DFT-HSE06 predicts that phosphorus at the oxygen position in C-type Y2O3 has a nearest-neighbor P-O distance (charge state +5) of 1.59 Å, a P off-site displacement, q = +5 of 2.36 Å, a nearest-neighbor P-O distance (charge state +1) of 1.76 Å, a P off-site displacement, q = +1 of 1.46 Å, a nearest-neighbor P-Y distance (charge state -1) of 2.49 Å and a P off-site displacement, q = -1 of 0.58 Å. ωB97X-D3(BJ) predicts that gaseous CBr2I2⁺ (doublet, rearranged, cation of: dibromodiiodomethane) has a vibrational zero-point energy of 0.188 eV, a lowest harmonic frequency of 97 cm⁻¹ and a highest harmonic frequency of 782 cm⁻¹.